Computed values

According to GW (G₀W₀@r2SCAN), CaY2O4 (space group Cmcm) has a calculated direct gap E_g,dir of 5.213 eV.